DFT results

With r2SCAN+rVV10 with HSE06 band edges, we obtain for a monoclinic Y2MoO6 (010)/cubic CaF2 (110) stack, lattice match 2 a valence offset (film less substrate) of 2.99 eV and a conduction offset (film less substrate) of -3.17 eV.

With HSE06 + SOC, we obtain for In0.5625Ga0.4375As0.25P0.75/In0.5625Al0.25Ga0.1875As, coherently strained to (001)-oriented InP an electron barrier from the first layer into the second of -0.115 eV, a hole barrier from the first layer into the second of -0.0813 eV, a theoretical first layer's gap of 1.18 eV and a theoretical second layer's gap of 0.981 eV.

With r2SCAN+rVV10 with HSE06 band edges, we obtain for an antifluorite Li2O (111)/hexagonal ZnO (0001)A stack a valence offset (film less substrate) of -0.757 eV and a conduction offset (film less substrate) of 3.39 eV.

With r2SCAN+rVV10 with HSE06 band edges, we obtain for a Re (0001)/Ga2O3 (0001) (corundum type) stack an electron barrier of 1.64 eV.

With r2SCAN, we obtain for a (1 1 0)-oriented YThN2 surface (space group P4/mmm, No. 123) a surface energy of 1.13 J/m2.

With r2SCAN+rVV10, we obtain for orthorhombic IrSi (011) with a fcc Pt (100) overlayer a work of separation of 4.23 J/m², a shortest distance across of 2.24 Å and a contact potential of 0.936 eV.

With r2SCAN+rVV10, we obtain for cubic BaTe (100) with a M-LiTa3O8 (110) overlayer a work of separation of 0.528 J/m², a shortest distance across of 2.63 Å and an interface dipole of -0.514 eV.

Calculations on Fd-3m Ge(110) on Fd-3m Si(100), fit 4 with r2SCAN+rVV10 with HSE06 band edges yield a valence offset (film less substrate) of 0.584 eV and a conduction offset (film less substrate) of 0.139 eV. Experiment gives the interface of Si with Ge a valence band offset of 0.81 eV (Ge's edge is the higher, (001) face, pseudomorphic, Ge strained to cubic Si, in situ XPS) and a conduction band offset of 0.222 eV (in size, 298 K, n-Ge on p-Si heterojunction, capacitance-voltage).

Calculations on orthorhombic SnS (100) with a cubic CoSi2 (111) overlayer with r2SCAN+rVV10 (remark: this method failed a lab check: work of separation) yield a work of separation of 0.588 J/m².

With r2SCAN+rVV10, we obtain for rhombohedral MgPSe3 (0001) with an α-Al (111) overlayer, lattice match 2 a shortest distance across of 2.36 Å and an interface dipole of -1.25 eV.

Calculations on alpha-Al2O3 (space group R-3c) (no spin) with r2SCAN yield a formation energy of -3.31 eV/atom. Experimentally, Al2O3 (α, R-3c) has a formation enthalpy of -1675.7 kJ/mol.

With r2SCAN+rVV10, we obtain for cubic LaAlO3 (110) with a monoclinic Bi2In4S9 (001) overlayer, lattice match 2 a work of separation of 1.10 J/m², a shortest distance across of 2.18 Å and an interface dipole of 0.854 eV.

With r2SCAN, we obtain for Zr5Ir3 (space group P6_3/mcm, No. 193) a work of adhesion to Cu(001) by r2SCAN of 2.99 J/m² and a wetting ratio with Cu(001) by r2SCAN of 0.857.

With r2SCAN+rVV10 with HSE06 band edges, we obtain for the SiH/Sb2Te3 vdW heterojunction an electron barrier from the lower sheet into the upper of 1.80 eV.

Calculations on R-3m CdCN2(11-20) on R-3m BaGeF6(11-20) with r2SCAN+rVV10 yield a work of separation of 0.455 J/m², a shortest distance across of 2.50 Å and an interface dipole of -0.393 eV.

Calculations on Pm-3m Fe4N(111) on P63/mmc C(0001) with r2SCAN+rVV10 yield a work of separation of 0.420 J/m², a shortest distance across of 2.12 Å and a contact potential of 0.705 eV.

With r2SCAN+rVV10 with HSE06 band edges, we obtain for monoclinic NbSb2 (001) on top of tetragonal MgSiAs2 (110) (remark: this method failed a lab check: a barrier's change between two metals on one substrate) an electron barrier of 0.561 eV and a hole barrier of 1.20 eV.

Calculations on α-SeO2 (100) with a cubic Laves phase ScNi2 (111) overlayer with r2SCAN+rVV10 (remark: this method failed a lab check: work of separation) yield a work of separation of 7.83 J/m².

With r2SCAN+rVV10, we obtain for I4/mmm Hf3Te2(001) on C2/m AlNbO4(001) (remark: this method failed a lab check: work of separation) a work of separation of 0.328 J/m².

With HSE06 + SOC, we obtain for InAs0.75Sb0.25/InAs0.375Sb0.625 on InAs0.5625Sb0.4375(001) (remark: a layer has next to no gap) an electron barrier from the first layer into the second of 0.246 eV, a hole barrier from the first layer into the second of -0.212 eV, a theoretical first layer's gap of -0.0567 eV and a theoretical second layer's gap of -0.0229 eV.

With r2SCAN+rVV10 with HSE06 band edges, we obtain for a cubic ZnSe (111)A/rhombohedral Sr2NI (0001) stack a valence offset (film less substrate) of -1.52 eV and a conduction offset (film less substrate) of -1.97 eV.

With r2SCAN+rVV10, we obtain for cubic ZrIr3 (100) with a monoclinic Ni3Sn4 (100) overlayer, lattice match 2 a work of separation of 4.07 J/m², a shortest distance across of 2.45 Å and a contact potential of -0.657 eV.

Calculations on In2SbP (space group I-42d) with HSE06 yield a least vertical distance from the electrons' band to the next, near its edge, in HSE06, up to 5 eV of 1.06 eV.

Calculations on orthorhombic YCuS2 (001) with an orthorhombic Cu2SnTe3 (010) overlayer with r2SCAN+rVV10 yield a shortest distance across of 2.31 Å and an interface dipole of 0.0315 eV.